Simulation summary

r2SCAN ΔSCF on r2SCAN+rVV10 geometries predicts that a C atom (in a molecule with no bond to the surface; bonded to 2 C and Si) of intact adsorbed SiPh(OMe)3 on (101)-oriented α-cristobalite SiO$_{2}$ with a single-silanol surface concentration of 4.9 × 10¹⁴ cm⁻² (surface concentration Γ = 0.61 nm⁻²) (remark: its lab check passed, but had no case like this) has a core-level C 1s binding energy (from the vacuum level of the adsorbate-free surface, calibrated to one measured line) of 290.39 eV.